{"compound": "α-cristobalite SiO2(101) at a hydroxyl coverage of 4.9 nm⁻² (one OH per silanol Si)", "system": "reaction Zr-O-H* + Sn(NMe2)4 → Zr-O-Sn(NMe2)3* + HNMe2 (next cycle's ligand exchange; following O-H* + ZrCl4 → O-ZrCl3* + HCl and then O-ZrCl3* + H2O → O-ZrCl2(OH)* + HCl and then O-ZrCl2(OH)* + H2O → O-ZrCl(OH)2* + HCl and then O-ZrCl(OH)2* + H2O → O-Zr(OH)3* + HCl; the grafted Zr is bonded to one O and one OH of the surface), 1.63 nm² cell", "method": "HSE06-D3(BJ)//r2SCAN+rVV10", "lowest unoccupied orbital energy of the slab on the vacuum scale after the step, once any gaseous product has left [eV]": -1.41}
{"compound": "(111)-oriented germanium in which every top surface atom carries one H atom", "system": "etch step (*Ge)2Ge(OH)2 + H2O(g) + H2O(g) → (*Ge)Ge(OH)3 + *GeH + H2O(g) (H2O breaking the Ge-Ge back bond, with a second H2O as the proton's relay; once the site has reacted with 1 H2O), 1.25 nm² cell", "method": "HSE06-D3(BJ)//r2SCAN+rVV10", "remark": "its k-points omit Γ, so the gap may be too wide", "lowest unoccupied orbital energy ε_LUMO of the slab relative to E_vac (post-step, any volatile product removed) [eV]": -3.12}
{"compound": "Si0.5Ge0.5(100)-(2×1), with one H on each dimer atom", "system": "etch step (*Ge)2(*SiH)Ge• + CH3Cl(g) → (*Ge)2(*SiH)GeCl + CH3(g) (the dangling bond taking Cl from CH3Cl), 1.22 nm² cell", "method": "r2SCAN+rVV10", "remark": "its k-points omit Γ, so the gap may be too wide; one random arrangement of the alloy", "lowest unoccupied orbital energy ε_LUMO of the slab relative to E_vac (post-step, any volatile product removed) [eV]": -3.72}
{"compound": "H-passivated Si(001)-2×1", "system": "reaction GeH3SiH3(g) + H* → SiH3* + GeH4(g) (exchange with a surface group; the molecule's Si atom gives one of its own H atoms to the leaving group, and takes the surface's) at a surface Si atom, 2.36 nm² cell", "method": "r2SCAN+rVV10", "remark": "its k-points omit Γ, so the gap may be too wide", "lowest unoccupied orbital energy of the slab on the vacuum scale after the step, once any gaseous product has left [eV]": -3.41}
{"compound": "4H-SiC(0001) with one H adatom on each top-layer Si", "system": "reaction Si-H* + ZnEt2 → Si-ZnEt* + C2H6 (ligand exchange on a hydrogen-ended surface), 0.98 nm² cell", "method": "HSE06-D3(BJ)//r2SCAN+rVV10", "remark": "on the hexagonally stacked one of this polytype's two terraces", "lowest unoccupied orbital energy of the slab on the vacuum scale after the step, once any gaseous product has left [eV]": -3.00}
{"compound": "hydroxylated HfO2(001) of the monoclinic phase, with 7.6 bridging OH groups per nm²", "system": "reaction O-H* + O-Ta(NtBu)(NEt2)2* → (O)2Ta(NtBu)(NEt2)* + HNEt2 (later ligand exchange; following O-H* + Ta(NtBu)(NEt2)3 → O-Ta(NtBu)(NEt2)2* + HNEt2; the grafted Ta is bonded to two O and one OH of the surface), 1.06 nm² cell", "method": "HSE06-D3(BJ)//r2SCAN+rVV10", "lowest unoccupied orbital energy of the slab on the vacuum scale after the step, once any gaseous product has left [eV]": -1.79}